Calculated properties

HSE06 on r2SCAN geometries predicts that a Zn atom (bonded to 4 O and 1 H; to 4 O without the defect; 2.18 Å from the defect) at interstitial H (charge -1; as H on metal; nearest metals In at 1.9 Å, In at 2.0 Å, Zn at 2.2 Å, Ga at 3.2 Å and Zn at 3.3 Å) in a-InGaZnO₄ at a low density of 5.53 g/cm³ (remark: such values missed their lab check; a learned potential made the glass; usually not the lowest form at this charge) has a quadrupole coupling C_Q of ⁶⁷Zn of -17.4 MHz.